DFT results

1. wurtzite GaN (space group P63mc), -3% biaxial strain in the (11-20) plane: PBE+D3(BJ) computed minimum direct band gap 2.039 eV [measured: unstrained GaN (wurtzite, P63mc): band gap = 3.3 eV]